Calculated properties

compound; case; theory; remark; transition-state energy (relative to the separated reactants) [eV]
amorphous SiO2 with 4.1 OH/nm²; reaction O-H* + SiCl4 → O-SiCl3* + HCl, cell footprint 1.45 nm²; rev-vdW-DF2//r2SCAN+rVV10; "r2SCAN+rVV10 missed its lab check on barriers; one patch of a glass that a learned potential made; the slab has a lower form"; 0.58